r2SCAN predicts that CaHfAu4 (space group P4/mmm) has an ε_2^inter(3 eV) of 9.6 and an ε_2^inter(5 eV) of 9.8.
r2SCAN predicts that SrZnC (space group C2/m) has a resistivity × MFP, worst axis of 181 ×10⁻¹⁶ Ω m².
r2SCAN predicts that CsNaNiH6 (space group P312) has an effective mass of electrons of 1.50 m_e.
r2SCAN predicts that Ti6Fe5Ru (space group Immm) has a Ti–Fe nearest-neighbor distance of 2.52 Å and a Ti–Ru nearest-neighbor distance of 2.58 Å.
r2SCAN predicts that CuGe2P3 (space group Imm2) has a K/G of 1.55, a speed of sound (longitudinal) of 6.20 km/s, a shear sound velocity of 3.65 km/s, an average sound speed v_avg of 4.05 km/s, a θ_Debye of 451 K and a theoretical minimum κ_L of 1.1 W m⁻¹ K⁻¹. When CuGe2P3 (phase not stated) is measured, the Debye temperature is 429 K (from elastic constants).
r2SCAN gives MgAgZn (space group P-6m2) a resistivity × MFP, worst axis of 13.1 ×10⁻¹⁶ Ω m².
r2SCAN predicts that Ga2SnO4 (space group Ama2) has a bulk modulus B of 61 GPa.
r2SCAN+rVV10 predicts that C4H10CaN2O5 (space group P-1) has a hole effective mass along a direction 17° from [10−1] of 3.2 m_e, a hole effective mass along a direction 10° from [110] of 3.8 m_e and a hole effective mass along a direction 22° from [1−11] of 11 m_e.